Computed values

Crystal & Case & Functional & ¹³C Fermi contact term a [MHz] & Dipolar ¹³C hyperfine coupling constant T (A∥ = a_iso + 2T) [MHz] & Voronoi spin population of the atom [electrons] \\
\hline
4H-silicon carbide & Sc-on-Si substitution, 4H polytype, charge 0, spin 1/2, on the quasi-cubic site of Si, about Cs symmetry, nucleus: C with 4 Si at 1.90 to 1.93 Å, 3.18 Å from the atom with the most spin & DD-PBE0 on HSE06 geometries & 1.38 & 3.62 & 0.033 \\